1. YSc₂N₃ in P2₁/m: PBEsol lowest optical phonon at the zone centre (negative if imaginary) 144.8 cm⁻¹
2. La3IrAu in Cmcm: PBEsol lowest optical phonon at the zone centre (negative if imaginary) 26.25 cm⁻¹
3. Cr₃Pd₇ in C2/m: PET-OMat-S (machine-learned potential) (remark: not the ground state) lowest optical phonon at the zone centre (negative if imaginary) 72.46 cm⁻¹
4. Ca₃ZnAl₃Sn₂ in P6̄2m: PET-OMat-S (machine-learned potential) lowest optical phonon at the zone centre (negative if imaginary) 88.54 cm⁻¹